DFT results

According to RPBE on r2SCAN geometries, an extra V atom in amorphous Ru50Zr50 (relaxed from the largest voids, mean over sites) (remark: the same calculation in r2SCAN missed its lab check; a learned potential made the glass; some hops end in hardly any well; single hops understate the barrier to diffusion) has an energy barrier of the most facile single hop of 1.10 eV.
According to PBEsol on r2SCAN geometries, an Zn atom inserted into amorphous Ru37Ta37N26 (largest-void insertion with ionic relaxation, mean of the per-site values) (remark: the same calculation in r2SCAN missed its lab check; a learned potential made the glass; single hops understate the barrier to diffusion) has an energy barrier of the most facile single hop of 1.07 eV and a solution energy at the transition state of the lowest-barrier hop (bulk Zn reference) of 2.00 eV.
At the r2SCAN level, an Si atom inserted into amorphous W39Si23N38 (largest-void insertion with ionic relaxation, mean of the per-site values) (remark: this method missed its lab check; a learned potential made the glass; the glass settled further at some sites; single hops understate the barrier to diffusion) shows an energy barrier of the most facile single hop of 1.61 eV and a solution energy at the transition state of the lowest-barrier hop (bulk Si reference) of 1.37 eV.
At the RPBE on r2SCAN geometries level, an Sn atom inserted into amorphous W39Si23N38 (largest-void insertion with ionic relaxation, mean of the per-site values) (remark: the same calculation in r2SCAN missed its lab check; a learned potential made the glass; other atoms move most in some hops; the glass settled further at some sites; single hops understate the barrier to diffusion) shows an energy barrier of the most facile single hop of 2.31 eV.
According to PBEsol on r2SCAN geometries, an P atom inserted into amorphous W36Si14N50 (largest-void insertion with ionic relaxation, mean of the per-site values) (remark: the same calculation in r2SCAN missed its lab check; a learned potential made the glass; some hops end in hardly any well; some hops don't start from their lowest state; the glass settled further at some sites; single hops understate the barrier to diffusion) has an energy barrier of the most facile single hop of 1.36 eV and a solution energy at the transition state of the lowest-barrier hop (bulk P reference) of 1.28 eV.
According to r2SCAN, an Be atom inserted into amorphous TaB2 (largest-void insertion with ionic relaxation, mean of the per-site values) (remark: this method missed its lab check; a learned potential made the glass; some hops don't start from their lowest state; other atoms move most in some hops; single hops understate the barrier to diffusion) has an energy barrier of the most facile single hop of 1.34 eV and a solution energy at the transition state of the lowest-barrier hop (bulk Be reference) of 1.31 eV.
At the r2SCAN level, an extra K atom in amorphous TiN (relaxed from the largest voids, mean over sites) (remark: this method missed its lab check; a learned potential made the glass; the glass settled further at some sites; single hops understate the barrier to diffusion) shows an energy barrier of the most facile single hop of 2.31 eV.
At the RPBE on r2SCAN geometries level, an extra Si atom in amorphous Ir45Ta55 (relaxed from the largest voids, mean over sites) (remark: the same calculation in r2SCAN missed its lab check; a learned potential made the glass; single hops understate the barrier to diffusion) shows an energy barrier of the most facile single hop of 1.18 eV.
At the PBEsol on r2SCAN geometries level, an Y atom inserted into amorphous Ru50Zr50 (largest-void insertion with ionic relaxation, mean of the per-site values) (remark: the same calculation in r2SCAN missed its lab check; a learned potential made the glass; single hops understate the barrier to diffusion) shows an energy barrier of the most facile single hop of 1.61 eV.
At the RPBE on r2SCAN geometries level, an Sn atom inserted into amorphous Ni50Ta50 (largest-void insertion with ionic relaxation, mean of the per-site values) (remark: the same calculation in r2SCAN missed its lab check; a learned potential made the glass; some hops end in hardly any well; single hops understate the barrier to diffusion) shows an energy barrier of the most facile single hop of 1.54 eV.
According to r2SCAN, an P atom inserted into amorphous TaC (largest-void insertion with ionic relaxation, mean of the per-site values) (remark: this method missed its lab check; a learned potential made the glass; the glass settled further at some sites; single hops understate the barrier to diffusion) has an energy barrier of the most facile single hop of 1.50 eV and a solution energy at the transition state of the lowest-barrier hop (bulk P reference) of 1.55 eV.
At the RPBE on r2SCAN geometries level, an extra Y atom in amorphous W64B20N16 (relaxed from the largest voids, mean over sites) (remark: the same calculation in r2SCAN missed its lab check; a learned potential made the glass; other atoms move most in some hops; some hops end in hardly any well; single hops understate the barrier to diffusion) shows an energy barrier of the most facile single hop of 3.65 eV and a solution energy at the transition state of the lowest-barrier hop (bulk Y reference) of 3.21 eV.
According to r2SCAN, an V atom inserted into amorphous Ru50Ti50 (largest-void insertion with ionic relaxation, mean of the per-site values) (remark: this method missed its lab check; a learned potential made the glass; other atoms move most in some hops; single hops understate the barrier to diffusion) has an energy barrier of the most facile single hop of 1.09 eV.
According to RPBE on r2SCAN geometries, an extra Re atom in amorphous W39Si23N38 (relaxed from the largest voids, mean over sites) (remark: the same calculation in r2SCAN missed its lab check; a learned potential made the glass; the glass settled further at some sites; single hops understate the barrier to diffusion) has an energy barrier of the most facile single hop of 1.41 eV and a solution energy at the transition state of the lowest-barrier hop (bulk Re reference) of 2.35 eV.
According to PBEsol on r2SCAN geometries, an Ti atom inserted into amorphous Mo2C (largest-void insertion with ionic relaxation, mean of the per-site values) (remark: the same calculation in r2SCAN missed its lab check; a learned potential made the glass; single hops understate the barrier to diffusion) has an energy barrier of the most facile single hop of 1.94 eV and a solution energy at the transition state of the lowest-barrier hop (bulk Ti reference) of 1.76 eV.
According to PBEsol on r2SCAN geometries, an extra La atom in amorphous Ru50Zr50 (relaxed from the largest voids, mean over sites) (remark: the same calculation in r2SCAN missed its lab check; a learned potential made the glass; single hops understate the barrier to diffusion) has an energy barrier of the most facile single hop of 1.41 eV.
At the PBEsol on r2SCAN geometries level, an extra La atom in amorphous Zr41Si11N48 (relaxed from the largest voids, mean over sites) (remark: the same calculation in r2SCAN missed its lab check; a learned potential made the glass; other atoms move most in some hops; single hops understate the barrier to diffusion) shows an energy barrier of the most facile single hop of 2.19 eV.
According to PBEsol on r2SCAN geometries, an Nb atom inserted into amorphous W39Si23N38 (largest-void insertion with ionic relaxation, mean of the per-site values) (remark: the same calculation in r2SCAN missed its lab check; a learned potential made the glass; the glass settled further at some sites; other atoms move most in some hops; single hops understate the barrier to diffusion) has an energy barrier of the most facile single hop of 1.84 eV.
At the PBEsol on r2SCAN geometries level, an Nb atom inserted into amorphous WSi2 (largest-void insertion with ionic relaxation, mean of the per-site values) (remark: the same calculation in r2SCAN missed its lab check; a learned potential made the glass; some hops end in hardly any well; other atoms move most in some hops; single hops understate the barrier to diffusion) shows an energy barrier of the most facile single hop of 1.49 eV and a solution energy at the transition state of the lowest-barrier hop (bulk Nb reference) of 0.55 eV.
At the r2SCAN level, an In atom inserted into amorphous TiSi (largest-void insertion with ionic relaxation, mean of the per-site values) (remark: this method missed its lab check; a learned potential made the glass; other atoms move most in some hops; some hops end in hardly any well; single hops understate the barrier to diffusion) shows an energy barrier of the most facile single hop of 1.74 eV and a solution energy at the transition state of the lowest-barrier hop (bulk In reference) of 3.19 eV.
According to PBEsol on r2SCAN geometries, an extra Re atom in amorphous Ru50Zr50 (relaxed from the largest voids, mean over sites) (remark: the same calculation in r2SCAN missed its lab check; a learned potential made the glass; single hops understate the barrier to diffusion) has an energy barrier of the most facile single hop of 1.05 eV.
At the PBEsol on r2SCAN geometries level, an P atom inserted into amorphous W4N (largest-void insertion with ionic relaxation, mean of the per-site values) (remark: the same calculation in r2SCAN missed its lab check; a learned potential made the glass; some hops don't start from their lowest state; single hops understate the barrier to diffusion) shows an energy barrier of the most facile single hop of 1.55 eV and a solution energy at the transition state of the lowest-barrier hop (bulk P reference) of 0.59 eV.
At the RPBE on r2SCAN geometries level, an extra Y atom in amorphous Cu50Ta50 (relaxed from the largest voids, mean over sites) (remark: the same calculation in r2SCAN missed its lab check; a learned potential made the glass; other atoms move most in some hops; single hops understate the barrier to diffusion) shows an energy barrier of the most facile single hop of 1.65 eV.
At the RPBE on r2SCAN geometries level, an Be atom inserted into amorphous Ru80P20 (largest-void insertion with ionic relaxation, mean of the per-site values) (remark: the same calculation in r2SCAN missed its lab check; a learned potential made the glass; single hops understate the barrier to diffusion) shows an energy barrier of the most facile single hop of 1.06 eV.
According to PBEsol on r2SCAN geometries, an Sb atom inserted into amorphous W50Si20N30 (largest-void insertion with ionic relaxation, mean of the per-site values) (remark: the same calculation in r2SCAN missed its lab check; a learned potential made the glass; a lower path may be missing; other atoms move most in some hops; single hops understate the barrier to diffusion) has an energy barrier of the most facile single hop of 1.54 eV.
At the RPBE on r2SCAN geometries level, an Pt atom inserted into amorphous Ni55W45 (largest-void insertion with ionic relaxation, mean of the per-site values) (remark: the same calculation in r2SCAN missed its lab check; a learned potential made the glass; other atoms move most in some hops; single hops understate the barrier to diffusion) shows an energy barrier of the most facile single hop of 2.03 eV.
According to r2SCAN, an Na atom inserted into amorphous Ru70Ta30 (largest-void insertion with ionic relaxation, mean of the per-site values) (remark: this method missed its lab check; a learned potential made the glass; some hops end in hardly any well; a lower path may be missing; single hops understate the barrier to diffusion) has an energy barrier of the most facile single hop of 1.75 eV.
According to r2SCAN, an In atom inserted into amorphous Ta4N (largest-void insertion with ionic relaxation, mean of the per-site values) (remark: this method missed its lab check; a learned potential made the glass; single hops understate the barrier to diffusion) has an energy barrier of the most facile single hop of 2.11 eV and a solution energy at the transition state of the lowest-barrier hop (bulk In reference) of 2.71 eV.
According to r2SCAN, an Hf atom inserted into amorphous Ta50Si20N30 (largest-void insertion with ionic relaxation, mean of the per-site values) (remark: this method missed its lab check; a learned potential made the glass; other atoms move most in some hops; a lower path may be missing; single hops understate the barrier to diffusion) has an energy barrier of the most facile single hop of 2.57 eV.
According to RPBE on r2SCAN geometries, an extra Ga atom in amorphous Ni50Zr50 (relaxed from the largest voids, mean over sites) (remark: the same calculation in r2SCAN missed its lab check; a learned potential made the glass; single hops understate the barrier to diffusion) has an energy barrier of the most facile single hop of 0.72 eV.
According to RPBE on r2SCAN geometries, an extra Zr atom in amorphous NbN (relaxed from the largest voids, mean over sites) (remark: the same calculation in r2SCAN missed its lab check; a learned potential made the glass; other atoms move most in some hops; single hops understate the barrier to diffusion) has an energy barrier of the most facile single hop of 1.83 eV.